Simulation summary

harmonic transition-state theory on optB88-vdW//rev-vdW-DF2 gives the reaction cyclo[C(CC)CCCHCHCH]* → cyclo[C(C)CCCHCHCH]* + C* on Ru(10-15) (remark: the same calculation in rev-vdW-DF2 missed its lab check on barriers) a log10 of the forward rate constant in s⁻¹ (200 °C) of -2.3, a log10 of the forward rate constant in s⁻¹ (300 °C) of 0.4, a log10 of the forward rate constant in s⁻¹ (400 °C) of 2.3 and a log10 of the backward rate constant in s⁻¹ (300 °C, per site at unit coverages) of 0.0. B3LYP-D4/C-PCM with no outer waters gives [VF(H₂O)₅]⁺(aq) (spin-3/2 octahedral complex) a highest harmonic wavenumber of 3828 cm-1. CCSD(T)//ωB97X-D3(BJ) gives the gas-phase dissociative electron attachment e⁻ + SnMe(OMe) → SnMe + OCH3⁻ (remark: not checked against measurements) a thermochemical threshold energy at 0 K of 1.91 eV. HSE06 on r²SCAN+rVV10 geometries predicts that layered hexagonal (held flat) ZnO with Ti on 2.08% of the cation sites and compensating vacancies on 2.08% of the cation sites (stress-free, one quasi-random Zn46TiO48 cell) (remark: not checked against measurements) has an energy relative to the wurtzite phase of 111.1 meV per formula unit. rev-vdW-DF2 predicts that CH₂C(C)OH(ads) → CHC(C)OH(ads) + H(ads) on the Cu(111) surface (remark: this method missed its lab check) has an activation barrier from the adsorbed reactant of 1.39 eV. CCSD(T)//PBE0-D3(BJ) gives the gas-phase reaction Ge(NHMe)4 → GeH(NHMe)3 + HN=CH2 (remark: not checked against measurements) a reaction enthalpy at 298 K of 126.4 kJ/mol. LAK + Landauer transport gives interstitial F at the Σ7 (321)[-111] symmetric tilt grain boundary in CsCl-type RuAl (3.0 solute atoms per nm²) (remark: the same calculation in r2SCAN missed its lab check on pure metals' clean boundaries; may not be converged) a specific resistance added to the clean boundary's of 0.16 fΩ m², a specific resistance of 1.33 fΩ m², a mean electron reflection probability of 64.5 % and a Landauer conductance per area of 0.4835 ×10¹⁵ S/m². PBE0-D3(BJ)/SMD//B3LYP-D4 gives the aqueous cleavage of the Si-Si bond of Si(OH)2F-SiH3 (a cluster model of silicon) by HF (3 further explicit waters, etchant at 1 mol/L, associative path) (remark: this method missed its lab check) a Gibbs energy barrier at 25 °C (largest rise from the reactants or any minimum reached first) of 82.9 kJ/mol and a log10 of the Eyring rate per bond in s⁻¹ (25 °C, 1 mol/L of etchant) of -1.7.